Formula; Case; Theory; Remark; Result
atomic oxygen adsorbed on iridium (111) with CH2CHCH2 preadsorbed at 1.9 per nm²; 1.03 nm² cell; RPBE//rev-vdW-DF2; the same calculation in rev-vdW-DF2 missed its lab check on clean surfaces; "formation energy referenced to gas-phase H2O and H2 0.90 eV; adsorption energy difference from the bare surface (positive if weaker) 0.05 eV"
CH3C(CH3)CHC(CH3)CH3 adsorbed on Ru(10-15); -; RPBE//rev-vdW-DF2; the same calculation in rev-vdW-DF2 missed its lab check; formation energy referenced to gas-phase CH4 and H2 5.69 eV
nitrogen substituting for oxygen in amorphous InGaZnO4 with a low density of 4.75 g/cm³; at an O site originally bonded to Ga at 1.86 Å, Zn at 1.96 Å, Zn at 2.00 Å, Zn at 2.07 Å, Fermi level at the conduction band minimum, against ½N2 and ½O2; HISS; "a learned potential made the glass; not checked against measurements, and a related check on crystals missed; a single hole may be bound too weakly; one site in one model"; formation energy in charge state 0 5.29 eV
BF2 on the (211) surface of rhodium; -; RPBE//rev-vdW-DF2; the same calculation in rev-vdW-DF2 missed its lab check; E_f [HF(g)/BH3(g)/H2(g) reference] -2.93 eV
SiBrI–ScSi(010) adsorption system (scandium/silicon surface termination, Miller indices in the c < a < b setting); -; optB88-vdW//rev-vdW-DF2; "the same calculation in rev-vdW-DF2 missed its lab check; some starts fell apart, so it may be short-lived"; formation energy relative to HBr(g), SiH4(g), HI(g) and H2(g) -3.43 eV
SiCl3 on the (321) surface of molybdenum; -; rev-vdW-DF2; "this method missed its lab check; some starts fell apart, so it may be short-lived"; E_f [HCl(g)/SiH4(g)/H2(g) reference] -3.77 eV
interstitial F in amorphous In-Zn-O with an In/Zn atomic ratio of 1/1; at a site where it rests at charge -1 as a fluoride ion, with F bonded to Zn at 2.07 Å, In at 2.27 Å, Zn at 2.50 Å, Fermi level at the conduction band minimum, against ½F2; DD-PBE0; "a learned potential made the glass; not checked against measurements; one site in one model"; formation energy in charge state -1 -3.12 eV
N on O's site in amorphous In-Ga-Zn oxide (In:Ga:Zn = 2:1:3); at an O site originally bonded to In at 2.10 Å, In at 2.10 Å, Zn at 2.17 Å, In at 2.26 Å, Fermi level at the conduction band minimum, against ½N2 and ½O2; DD-PBE0; "a learned potential made the glass; not checked against measurements, and a related check on crystals missed; a single hole may be bound too weakly; one site in one model"; formation energy in charge state 0 4.80 eV
single O2 molecule in an interstitial position in amorphous 2:1 In-Zn oxide; at a site beside a void where it rests at charge 0 as a triplet O2 molecule, with O bonded to Zn at 2.18 Å, In at 2.62 Å, and O bonded to In at 2.59 Å, Fermi level at the conduction band minimum, against O2 gas; DD-PBE0; "a learned potential made the glass; not checked against measurements, and a related check on crystals missed; without dispersion; one site in one model; includes a lasting rearrangement of the glass"; formation energy in charge state -1 0.85 eV
CH3C(CH2)2NH2 on Mo/N-terminated β-Mo2N(001); -; optB88-vdW//rev-vdW-DF2; the same calculation in rev-vdW-DF2 missed its lab check; E_f [CH4(g)/NH3(g)/H2(g) reference] 1.37 eV
MeCp adsorbed on Al/Sc-terminated Al3Sc(111); -; optB88-vdW//rev-vdW-DF2; the same calculation in rev-vdW-DF2 missed its lab check; formation energy referenced to gas-phase CH4 and H2 4.81 eV
Ni(PF3) adsorbed on Ni/Si-terminated NiSi(111); -; RPBE//rev-vdW-DF2; the same calculation in rev-vdW-DF2 missed its lab check; formation energy ΔEf with respect to solid nickel and gaseous HF, PH3 and H2 -2.76 eV
interstitial H near the interface of SiO2 on Si(110); 7.7 Å into the Si from interface 1, bonded to 2 Si at charge +1, bonded to 1 Si at charge -1, Fermi level at the VBM of Si, against H2 molecules; r²SCAN; "one site in one model; not checked against measurements"; "defect formation energy in charge state +1 1.06 eV; defect formation energy in charge state 0 1.72 eV; defect formation energy in charge state -1 2.20 eV"
missing oxygen atom in the amorphous In2O3 network; mean over sites, Fermi level at the conduction band minimum, against ½O2; HSE06 (relaxed in HSE06); "a learned potential made the glass; not checked against measurements"; formation energy in charge state +2 1.94 eV
SiH3 adsorbed on Si-terminated C54-TiSi2(111) precovered with 7.3 Cl per nm²; 1.36 nm² cell; RPBE//rev-vdW-DF2; "the same calculation in rev-vdW-DF2 missed its lab check on clean surfaces; the surface itself rearranges; the layer rearranges into a lower form than its reference; an adsorbed state may be short-lived; the layer has a lower arrangement that the search missed; may include a further rebuilding of the surface"; "formation energy referenced to gas-phase SiH4 and H2 -0.05 eV; adsorption energy difference from the bare surface (positive if weaker) -0.07 eV"
V_N near the Si3N4/Si(001) interface; 0.1 Å into the Si from interface 1, at a site bonded to 3 Si, Fermi level at the VBM of Si, against N2 molecules; HISS; "one site in one model; not checked against measurements"; "defect formation energy in charge state +1 3.39 eV; defect formation energy in charge state 0 3.93 eV; defect formation energy in charge state -1 5.10 eV"
RhI on the Al/Rh-terminated (110) surface of RhAl; -; rev-vdW-DF2; this method missed its lab check; E_f [reference phases: Rh(s), HI(g), H2(g)] -1.08 eV
interstitial Cl in amorphous In-Ga-O with an In/Ga atomic ratio of 3/1; at a site where it rests at charge -1 as a chloride ion, with Cl bonded to In at 2.43 Å, In at 2.67 Å, In at 2.69 Å, Fermi level at the conduction band minimum, against ½Cl2; HISS; "a learned potential made the glass; not checked against measurements; one site in one model; includes a lasting rearrangement of the glass"; formation energy in charge state -1 -0.41 eV
CH3O bound to the Si-terminated (210) face of HfSi (unit cell with b < c < a); -; RPBE//rev-vdW-DF2; the same calculation in rev-vdW-DF2 missed its lab check; E_f [CH4(g)/H2O(g)/H2(g) reference] 0.15 eV
single W vacancy at the bcc-W(310) surface; in a larger cell of 156 sites, ideal cut; RPBE; not checked against measurements; formation energy referenced to the bulk 0.20 eV
cyclo[CCHCHCHCH] adsorbed on N-terminated ε-TaN(10-11); -; r2SCAN+rVV10//rev-vdW-DF2; the same calculation in rev-vdW-DF2 missed its lab check; formation energy referenced to gas-phase CH4 and H2 4.33 eV
CHNH2 adsorbed on Si-terminated IrSi(011) (axes b < a < c); -; rev-vdW-DF2; this method missed its lab check; E_f [CH4(g)/NH3(g)/H2(g) reference] 0.85 eV
substitutional fluorine impurity (F_O) in an amorphous oxide of In and Ga in the atomic ratio 1:5; at an O site originally bonded to Ga at 1.87 Å, Ga at 1.91 Å, Ga at 1.92 Å, Fermi level at the conduction band minimum, against ½F2 and ½O2; r²SCAN; "a learned potential made the glass; not checked against measurements; one site in one model; in a larger cell the conduction band may take its electrons; includes a lasting rearrangement of the glass"; formation energy in charge state -1 1.25 eV
Ni(tmeda)Cl adsorbed on Si-terminated NiSi2(111); tmeda: tetramethylethylenediamine; r2SCAN+rVV10//rev-vdW-DF2; the same calculation in rev-vdW-DF2 missed its lab check; ΔEf (vs. Ni(s), CH4(g), NH3(g), HCl(g), H2(g)) 3.53 eV
interface-adjacent O vacancy in the SiO2/4H-SiC(1-100) heterostructure; 4.6 Å into the amorphous SiO2 from interface 2, at a site bonded to 2 Si, Fermi level at the VBM of 4H-SiC, against O2 molecules; HSE06; "one site in one model; not converged with the cell's size; not checked against measurements"; defect formation energy in charge state +2 2.78 eV
interstitial H in amorphous In-Ga-Zn oxide (In:Ga:Zn = 1:1:2); mean over 3 sites with 3 Zn around the hydroxyl's O, Fermi level at the conduction band minimum, against ½H2; HSE06; "a learned potential made the glass; not checked against measurements"; formation energy in charge state +1 -0.82 eV
atomic H on Co(0001); -; optB88-vdW//rev-vdW-DF2; the same calculation in rev-vdW-DF2 missed its lab check; formation energy relative to H2(g) -0.50 eV
interstitial O2 molecule in amorphous In-Ga-Zn oxide (In:Ga:Zn = 1:4:1); at a site beside a void where it rests at charge 0 as a triplet O2 molecule, with O bonded to no metal, and O bonded to In at 2.62 Å, Fermi level at the conduction band minimum, against O2 gas; r²SCAN; "a learned potential made the glass; not checked against measurements, and a related check on crystals missed; without dispersion; one site in one model; includes a lasting rearrangement of the glass"; formation energy in charge state 0 1.19 eV
Cl_O defect in a-In-Ga-Zn-O with a cation ratio of In:Ga:Zn = 1:1:4; at an O site originally bonded to Ga at 1.85 Å, Ga at 1.85 Å, Zn at 1.92 Å, Fermi level at the conduction band minimum, against ½Cl2 and ½O2; HSE06; "a learned potential made the glass; not checked against measurements; one site in one model; includes a lasting rearrangement of the glass"; formation energy in charge state -1 3.82 eV
F on O's site in amorphous In-Ga oxide (In:Ga = 1:2); at an O site originally bonded to Ga at 1.86 Å, Ga at 1.87 Å, Ga at 2.06 Å, Fermi level at the conduction band minimum, against ½F2 and ½O2; DD-PBE0; "a learned potential made the glass; not checked against measurements; one site in one model; includes a lasting rearrangement of the glass"; formation energy in charge state -1 0.81 eV
SiFCH3 on the Ru/Si-terminated CsCl-type RuSi(110) surface; -; r2SCAN+rVV10//rev-vdW-DF2; the same calculation in rev-vdW-DF2 missed its lab check; formation energy relative to CH4(g), SiH4(g), HF(g) and H2(g) -2.03 eV
an interstitial N2 molecule in amorphous In-Ga-Zn oxide (In:Ga:Zn = 4:2:3); mean over sites beside voids, Fermi level at the conduction band minimum, against N2 gas; HSE06 (relaxed in HSE06); "a learned potential made the glass; not checked against measurements; without dispersion"; formation energy in charge state 0 1.71 eV